First-principles data

amorphous mixed oxide of indium, gallium and zinc in the atomic proportions 2:1:3, In atom (neighbours O at 2.15, 2.15, 2.21 and 2.28 Å; H at 1.75 Å; nearest metal Zn at 2.87 Å; 1.75 Å from the defect) at interstitial H (charge -1; as H on metal; nearest metals In at 1.8 Å, In at 2.5 Å, In at 2.9 Å, In at 3.2 Å and Zn at 3.3 Å) by r²SCAN ΔSCF (remark: not checked against measurements; a learned potential made the glass; usually not the lowest form at this charge; without the cell's charged background, about 0.2 eV higher per unit of positive charge) → In 3d binding energy relative to the average for indium in the defect-free film -0.09 eV
the Σ31 (51-60)[0001] symmetric tilt grain boundary in hcp Ru by r²SCAN + Landauer transport (remark: this method missed its lab check; a lower structure may exist; may not be converged) → Sharvin-corrected specific resistance 0.682 fΩ m², mean electron reflection probability 49.5 %, area-normalised Landauer conductance, G/A 0.7267 ×10¹⁵ S/m²
amorphous InGaZnO4 (cooled at 270 K/ps), Ga atom (bonded to 4 O at 1.84 to 1.93 Å), defect-free, quenched sample 3 by LAK on r²SCAN geometries (remark: such values missed their lab check; a learned potential made the glass) → ⁷¹Ga C_Q 23.7 MHz
hydroxylated monoclinic HfO<sub>2</sub>(-111) with terminal and bridging OH densities of 2.3 and 2.3 nm⁻² respectively, band of the symmetric C-H stretch of CH3 bonded to C (one mode per cell) at the reacting site after the step OH* + EtSH → SEt* + H2O, 1.3 nm² cell by GGA-PBEsol (remark: the product may have lower forms) → average interatomic distance in the bonds that stretch 1.104 Å
the reactant complex of the gas-phase reaction MoCl5 + SiF(OH)(OSiH3)2 → Mo(OSiF(OSiH3)2)Cl4 + HCl, doublet; second reactant: a molecular model of a silanol beside a fluoride; surface modeled: silica by ωB97X-D3(BJ) → r_Mo–Cl (bond cleaved in the reaction) 2.30 Å, Mo–Cl Mayer BO (bond cleaved in the reaction) 1.10, r_H–O (bond cleaved in the reaction) 0.97 Å, H–O Mayer BO (bond cleaved in the reaction) 0.90, Mo–O distance (bond formed in the reaction) 2.23 Å, Mo–O Mayer BO (bond made in the reaction) 0.28
m-ZrO<sub>2</sub> (111) slab in vacuum (P21/c, 5 cation layers), with 3 HCl taken up on each face per 49 Å² cell by r²SCAN+rVV10 (remark: not checked against measurements) → effective coordination number (ECN) in cation layer 1 from the surface, top and bottom averaged 6.6, effective coordination number (ECN) in cation layer 2 from the surface, top and bottom averaged 6.7, effective coordination number (ECN) in cation layer 3 from the surface, top and bottom averaged 6.8
fully strained (unrelaxed in-plane) epitaxial Co layer on Mo(110), 3 monolayers by r²SCAN+rVV10 → work function Φ 4.37 eV, d<sub>min</sub>(first layer–Mo_sub) 2.57 Å, average Bader charge of the first-layer atoms -0.13 e, magnitude of the Hirshfeld spin moment per top-layer atom 2.03 Bohr magnetons, d-band center (ε<sub>d</sub>) of the topmost layer relative to E<sub>F</sub> -1.70 eV
α-cristobalite SiO2(101) with 4.9 single silanols per nm², Hf atom (in C16H41HfN4; bonded to 4 N, and to O of the surface) of reacted Hf(NEt2)4 (turned into C16H41HfN4 (with H from the slab, on O)), coverage 0.61 per nm² by HSE06 ΔSCF on r²SCAN+rVV10 geometries (remark: its lab check passed, but had no case like this; its calibration, in a metal, may not carry over; other products may be lower; less sure for a transition metal in a compound) → Hf 4f7/2 binding energy (referenced to the vacuum level of the adsorbate-free surface, calibrated to one measured line) 20.50 eV